Computed values

Calculations on TaSi₇C₈ (P3m1) with PET-OMat-S (machine-learned potential) yield a lowest optical phonon at the zone centre (negative if imaginary) of 55.05 cm⁻¹.
With MEAM (force field), we obtain for MnNi₇ (I4/mmm) a lowest optical phonon at the zone centre (negative if imaginary) of 152.0 cm⁻¹.
With SevenNet-0 (machine-learned potential), we obtain for Sc₂CrAg (P4/mmm) a lowest optical phonon at the zone centre (negative if imaginary) of 101.0 cm⁻¹.
Calculations on ZrSiS (zirconium silicon sulfide) (P4/nmm) ((110) biaxial strain, ε = -3%) with r²SCAN yield a lowest optical phonon at the zone centre (negative if imaginary) of 137.2 cm⁻¹.
Calculations on Fe₇Ni₃ (C2/m) with PBEsol yield a lowest optical phonon at the zone centre (negative if imaginary) of 100.8 cm⁻¹.
With PET-MAD-S 1.6 (machine-learned potential), we obtain for CsRb3P2F10 (Pmm2) a lowest optical phonon at the zone centre (negative if imaginary) of 47.87 cm⁻¹.
With HSE06+D3, we obtain for SF₆ (sulfur hexafluoride) (Im-3m) (under 6 GPa pressure) a lowest optical phonon at the zone centre (negative if imaginary) of -87.30 cm⁻¹.
In the lab, KCNS (Pbcm) shows a refractive index of 1.66 (at 589 nm). Calculations on KCNS (Pbcm) with PBEsol yield a lowest optical phonon at the zone centre (negative if imaginary) of 65.14 cm⁻¹, a mean electronic relative permittivity of 2.958 and a long-wavelength refractive index (mean over directions) of 1.720.
Calculations on LuAgTeSe (P2/m) with PET-MAD-S 1.6 (machine-learned potential) yield a lowest optical phonon at the zone centre (negative if imaginary) of -30.19 cm⁻¹.
Calculations on C₁₀H₁₆O₅ (P1) (under 2 GPa pressure) with rVV10 yield a lowest optical phonon at the zone centre (negative if imaginary) of 77.40 cm⁻¹.
Calculations on Cu₂SiSTe₂ (I4mm) with PET-OMat-S (machine-learned potential) yield a lowest optical phonon at the zone centre (negative if imaginary) of -85.95 cm⁻¹.
Calculations on NbNi₇ (P-6m2) with PBEsol yield a lowest optical phonon at the zone centre (negative if imaginary) of 123.0 cm⁻¹.
With SevenNet-l3i5 (machine-learned potential), we obtain for Hg₇Se₆Te (R3m) a lowest optical phonon at the zone centre (negative if imaginary) of 12.79 cm⁻¹.
With HSE06, we obtain for Mg₂RhAl₃ (R-3m) a lowest optical phonon at the zone centre (negative if imaginary) of 99.22 cm⁻¹.
Calculations on MgZnS2 (P-4m2) (+1.5% biaxial strain in the (001) plane, other dimensions held) with SevenNet-l3i5 (machine-learned potential) yield a lowest optical phonon at the zone centre (negative if imaginary) of 104.7 cm⁻¹.
Calculations on URuSb₂ (P4/nmm) with PBEsol yield a lowest optical phonon at the zone centre (negative if imaginary) of 65.83 cm⁻¹.
With PET-MAD-S 1.6 (machine-learned potential), we obtain for Rb₂ZnHgF₆ (Fm-3m) a lowest optical phonon at the zone centre (negative if imaginary) of 49.55 cm⁻¹.
With PBEsol, we obtain for Cs4Au2PBi (Amm2) a lowest optical phonon at the zone centre (negative if imaginary) of 24.18 cm⁻¹, an onset of strong absorption (10 per μm) of 1.514 eV, a reflectance at 589 nm of 35.48 %, a refractive index at 589 nm of 3.547, an extinction coefficient at 589 nm of 1.147 and a refractive index at 193 nm of 1.161.
Calculations on Ba₃SrMn₂O₆ (C2) with MACE-MPA-0 (machine-learned potential) yield a lowest optical phonon at the zone centre (negative if imaginary) of -33.42 cm⁻¹.
Calculations on Mg₂Zn₃S₂Te₃ (R3m) with PET-MAD-S 1.6 (machine-learned potential) yield a lowest optical phonon at the zone centre (negative if imaginary) of 22.66 cm⁻¹.
With LDA, we obtain for PuRh₃ (Pm-3m) ((111) biaxial strain, ε = +3.6%) a lowest optical phonon at the zone centre (negative if imaginary) of 61.70 cm⁻¹.
With SevenNet-l3i5 (machine-learned potential), we obtain for BaGa4O7 (Pmn21) a lowest optical phonon at the zone centre (negative if imaginary) of 45.90 cm⁻¹.
With r²SCAN+D3(BJ), we obtain for C₆H₄BCl₃N₂Se (C2/m) (under 4.5 GPa pressure) a lowest optical phonon at the zone centre (negative if imaginary) of 72.22 cm⁻¹.
Calculations on VCr₂GaB₄ (Pmmm) with PBEsol yield a lowest optical phonon at the zone centre (negative if imaginary) of 149.8 cm⁻¹.